Computed values

compound; space group; system; theory; remark; ²⁰⁹Bi A_xx (principal hyperfine value of smallest magnitude) [MHz]; ²⁰⁹Bi hyperfine tensor eigenvalue middle in magnitude [MHz]; largest-magnitude principal value of the ²⁰⁹Bi hyperfine tensor [MHz]
β-Si3N4; P63/m; Bi on Si's site, charge -2, spin 1/2, about Cs symmetry, nucleus: Bi with 4 N at 2.17 to 2.55 Å, part of the defect and with the most spin; HSE06 hybrid DFT; the isotropic part lacks core polarization; -188; -2207; -2260
elemental silicon-I; -; platinum–bismuth complex (Pt_{Si}–Bi_{Si}), charge 0, spin 1/2, about Cs symmetry, nucleus: Bi with 3 Si at 2.62 to 2.63 Å and 1 Pt at 2.65 Å, part of the defect, 2.65 Å from the atom with the most spin; HSE06 hybrid DFT; "the ground state is unsure; the isotropic part lacks core polarization"; 3413; 3428; 3879